At the r2SCAN on r2SCAN+rVV10 geometries level, a surface Ru atom (bonded to O and 9 Ru, and to O of the adsorbate; 1.1 Å below the adsorbate-free surface's top heavy atom) beside intact adsorbed 2,2,6,6-tetramethyl-3,5-heptanedione (enol) on 0.25 ML O(hcp)/Ru(0001)-(2×2) (areal coverage of 0.57 per square nanometer) shows a Bader charge of Ru (ground state) of 0.31 e and a Bader charge of Ru (with the core hole, counting its charge) of 0.00 e.
According to r2SCAN on r2SCAN+rVV10 geometries, a Ru atom (bonded to 4 O) of intact adsorbed RuO4 on chlorinated rutile TiO2(110), with 2.6 terminal Cl and 2.6 bridging Cl per nm² (coverage 0.87 per nm²) has a Bader charge of Ru (ground state) of 2.20 e.
At the r2SCAN on r2SCAN+rVV10 geometries level, a Ru atom (in CHO2Ru; bonded to 2 O, and to 2 O of the surface) of the adsorbed product of the step O-Ru(C5H5)* + HCOOH → O-Ru(O2CH)* + CpH (earlier: RuCp2 binds at O-H and loses Cp as CpH) on OH-terminated α-cristobalite SiO2(101) bearing 4.9 single Si–OH groups per square nanometer (areal coverage of 0.61 per square nanometer) (remark: the product may have lower forms) shows a Bader charge of Ru (ground state) of 1.10 e, a Bader charge of Ru (with the core hole, counting its charge) of 1.15 e, a local spin moment of Ru (ground state) of 1.74 μB, a local spin moment of Ru (with the core hole) of 1.36 μB and an adsorbate's gain of Bader electrons with the core hole (which overstates the charge transfer) of 0.61.
At the DFT (r2SCAN) level, vacancy-assisted Ru migration in Al1 Ir1 in Pm-3m (replacing iridium, with an iridium-site vacancy as its partner) shows a Bader charge of Ru (at the transition state) of -1.95 e, a magnetic moment of Ru (at the transition state) of 0 μB, a relaxation volume (at the transition state) of 1.4 Å³, a shortest Ru-Al distance (at the transition state) of 2.54 Å and a shortest Ru-Ir distance (at the transition state) of 2.93 Å.